Computed values

Fe2TaIn in Fm-3m by r2SCAN meta-GGA → bare plasma frequency ω_pl 3.00 eV, r.m.s. Fermi speed 3.79 ×10⁵ m/s, ρ_0λ product 21.6 ×10⁻¹⁶ Ω m²
AgNi2Te3 in P-3m1 by r2SCAN meta-GGA → bare plasma frequency ω_pl 1.96 eV, r.m.s. Fermi speed 3.77 ×10⁵ m/s, ρ_0λ product 54.1 ×10⁻¹⁶ Ω m², lowest plasma frequency ω_p 1.46 eV, maximum plasma frequency 2.17 eV, ρλ product along the best axis 45.5 ×10⁻¹⁶ Ω m²
Y6AgGa5 in Cmmm by r2SCAN meta-GGA → bare plasma frequency ω_pl 2.82 eV, r.m.s. Fermi speed 4.00 ×10⁵ m/s, ρ_0λ product 27.6 ×10⁻¹⁶ Ω m², lowest plasma frequency ω_p 2.67 eV, maximum plasma frequency 3.04 eV, ρλ product along the best axis 25.0 ×10⁻¹⁶ Ω m²
SrNiRhAl5 in Imm2 by r2SCAN meta-GGA → bare plasma frequency ω_pl 4.64 eV, r.m.s. Fermi speed 6.09 ×10⁵ m/s, ρ_0λ product 14.6 ×10⁻¹⁶ Ω m², lowest plasma frequency ω_p 3.71 eV, maximum plasma frequency 5.45 eV, ρλ product along the best axis 11.0 ×10⁻¹⁶ Ω m²
BaCa3Zn3 in R-3m by r2SCAN meta-GGA → bare plasma frequency ω_pl 2.44 eV, r.m.s. Fermi speed 3.74 ×10⁵ m/s, ρ_0λ product 34.1 ×10⁻¹⁶ Ω m², lowest plasma frequency ω_p 2.35 eV, maximum plasma frequency 2.49 eV, ρλ product along the best axis 32.9 ×10⁻¹⁶ Ω m²
NiPdAuIn in Pmmm by r2SCAN meta-GGA → bare plasma frequency ω_pl 3.72 eV, r.m.s. Fermi speed 6.41 ×10⁵ m/s, ρ_0λ product 23.7 ×10⁻¹⁶ Ω m², lowest plasma frequency ω_p 3.27 eV, maximum plasma frequency 4.34 eV, ρλ product along the best axis 18.4 ×10⁻¹⁶ Ω m²
Cs2SnAs in Pbcm by r2SCAN+rVV10 → bare plasma frequency ω_pl 1.72 eV, r.m.s. Fermi speed 5.28 ×10⁵ m/s, ρ_0λ product 105 ×10⁻¹⁶ Ω m², lowest plasma frequency ω_p 0.47 eV, maximum plasma frequency 2.88 eV, ρλ product along the best axis 41.1 ×10⁻¹⁶ Ω m²
LaTe2 in P4/nmm by r2SCAN+rVV10 → bare plasma frequency ω_pl 4.69 eV, r.m.s. Fermi speed 12.5 ×10⁵ m/s, ρ_0λ product 28.8 ×10⁻¹⁶ Ω m², lowest plasma frequency ω_p 0.28 eV, maximum plasma frequency 5.74 eV, ρλ product along the best axis 19.3 ×10⁻¹⁶ Ω m²
Pt4AgZn8 in Pmm2 by r2SCAN meta-GGA → bare plasma frequency ω_pl 5.69 eV, r.m.s. Fermi speed 8.83 ×10⁵ m/s, ρ_0λ product 14.1 ×10⁻¹⁶ Ω m², lowest plasma frequency ω_p 4.45 eV, maximum plasma frequency 7.06 eV, ρλ product along the best axis 9.57 ×10⁻¹⁶ Ω m²
SmMn4Al8 in I4/mmm by r2SCAN meta-GGA → bare plasma frequency ω_pl 2.57 eV, r.m.s. Fermi speed 3.57 ×10⁵ m/s, ρ_0λ product 28.1 ×10⁻¹⁶ Ω m², lowest plasma frequency ω_p 2.36 eV, maximum plasma frequency 2.94 eV, ρλ product along the best axis 21.5 ×10⁻¹⁶ Ω m²
Rb2AcTa2O7 in I4/mmm by r2SCAN meta-GGA → bare plasma frequency ω_pl 2.53 eV, r.m.s. Fermi speed 6.48 ×10⁵ m/s, ρ_0λ product 49.8 ×10⁻¹⁶ Ω m², lowest plasma frequency ω_p 0.06 eV, maximum plasma frequency 3.09 eV, ρλ product along the best axis 33.2 ×10⁻¹⁶ Ω m²
Pt5Cu4Al in P4/mmm by r2SCAN meta-GGA → bare plasma frequency ω_pl 4.43 eV, r.m.s. Fermi speed 4.76 ×10⁵ m/s, ρ_0λ product 14.0 ×10⁻¹⁶ Ω m², lowest plasma frequency ω_p 4.11 eV, maximum plasma frequency 4.58 eV, ρλ product along the best axis 12.5 ×10⁻¹⁶ Ω m²